Simulation summary

amorphous HfO2 bearing 6.7 OH groups per square nanometer, O atom (in C6H17HfN2O; bonded to H and Hf; donating an H bond to O) of the adsorbed product of the step O-Hf(NEtMe)3* + H2O → O-Hf(NEtMe)2(OH)* + HNEtMe (earlier: Hf(NEtMe)4 binds at O-H and loses NEtMe as HNEtMe), at a coverage of 0.84/nm² by r2SCAN+rVV10 (remark: one small patch, and a learned potential made the glass; the product may have lower forms) → O–H bond length 0.96 angstrom, O–Hf bond length 1.95 angstrom, d(H···O) of the donated H-bond 2.09 angstrom, vertical distance above the highest heavy atom of the adsorbate-free surface -0.3 angstrom